Computed values

ordered BeGe0.5Si0.5As2 (I-4), evaluated at temperature T = 600 K
functional: DFT (r2SCAN)
50% quantile of the κL-weighted phonon frequency distribution for a 100 nm grain size: 90 cm⁻¹
90% quantile of the κL-weighted phonon frequency distribution for a 100 nm grain size: 159 cm⁻¹

MgP4 (magnesium phosphide) (P21/c), evaluated at temperature T = 600 K
functional: DFT (r2SCAN)
50% quantile of the κL-weighted phonon frequency distribution for a 100 nm grain size: 87 cm⁻¹
90% quantile of the κL-weighted phonon frequency distribution for a 100 nm grain size: 235 cm⁻¹

Ca2SF2 (P-3m1), evaluated at temperature T = 600 K
functional: DFT (r2SCAN)
50% quantile of the κL-weighted phonon frequency distribution for a 100 nm grain size: 116 cm⁻¹
90% quantile of the κL-weighted phonon frequency distribution for a 100 nm grain size: 234 cm⁻¹

La3CoO6 (Cmc21), at 600 K
functional: r²SCAN+U
50% quantile of the κL-weighted phonon frequency distribution for a 100 nm grain size: 51 cm⁻¹
90% quantile of the κL-weighted phonon frequency distribution for a 100 nm grain size: 224 cm⁻¹

CaNb2O6 (calcium niobium oxide) (C2/m), evaluated at temperature T = 300 K
functional: DFT (r2SCAN)
50% quantile of the κL-weighted phonon frequency distribution for a 100 nm grain size: 99 cm⁻¹
90% quantile of the κL-weighted phonon frequency distribution for a 100 nm grain size: 369 cm⁻¹

BaSbF7 (P-1), evaluated at temperature T = 300 K
functional: DFT (r2SCAN)
50% quantile of the κL-weighted phonon frequency distribution for a 100 nm grain size: 42 cm⁻¹
90% quantile of the κL-weighted phonon frequency distribution for a 100 nm grain size: 254 cm⁻¹

Sr3ZnCoO6 (strontium zinc cobalt oxide) (C2/c), evaluated at temperature T = 600 K
functional: r²SCAN+U
50% quantile of the κL-weighted phonon frequency distribution for a 100 nm grain size: 73 cm⁻¹
90% quantile of the κL-weighted phonon frequency distribution for a 100 nm grain size: 245 cm⁻¹

RhRuF6 (rhodium ruthenium fluoride) (R-3), evaluated at temperature T = 300 K
functional: DFT (r2SCAN)
50% quantile of the κL-weighted phonon frequency distribution for a 100 nm grain size: 94 cm⁻¹
90% quantile of the κL-weighted phonon frequency distribution for a 100 nm grain size: 189 cm⁻¹